With r2SCAN, we obtain for apatite-type Ba5V3O12Cl a rms displacement at 298 K (Cl, c) of 0.128 Å and a rms displacement at 298 K (Cl, perpendicular to c) of 0.117 Å.
With r2SCAN, we obtain for CdC7H2O6·3H2O in P1 a refractive indices for light polarised (at θ = 70° from z and φ = −126° from x) of 1.479, a refractive indices for light polarised (at θ = 82° from z and φ = 141° from x) of 1.734 and a refractive indices for light polarised (at θ = 22° from z and φ = 30° from x) of 1.797.
With HSE06, we obtain for Sr3BCNCl2 in Pnma an electronic permittivity of 3.77, a refractive index of 1.94, a birefringence of 0.190, a reflectance below the gap of 0.102 and an electronic polarisability of 19.9 Å³ per formula unit.
With r2SCAN, we obtain for double perovskite Ba2MgWO6 a nearest neighbours (W–O) of 1.93 Å, a nearest neighbours (Mg–O) of 2.13 Å and a nearest neighbours (Ba–O) of 2.87 Å.
With r2SCAN+rVV10, we obtain for HoSI in Pmmn (at 300 K) a lattice thermal conductivity within one 100 nm grain (a) of 2.8 W/(m K), a lattice thermal conductivity within one 100 nm grain (b) of 2.5 W/(m K) and a lattice thermal conductivity within one 100 nm grain (c) of 0.34 W/(m K).
With r2SCAN, we obtain for AgAlCr4Se8 in F-43m a mean phonon frequency (Ag) of 99 cm-1, a mean phonon frequency (Al) of 281 cm-1, a mean phonon frequency (Cr) of 222 cm-1 and a mean phonon frequency (Se) of 159 cm-1.
Calculations on BaCaMgBi2 in Cmc21 with r2SCAN and r2SCAN+rVV10 yield a static dielectric constant of 18.2.
With r2SCAN+rVV10, we obtain for HfGeTe in P4/nmm a mean on site force constant (Hf) of 169 N/m, a mean on site force constant (Ge) of 121 N/m and a mean on site force constant (Te) of 145 N/m.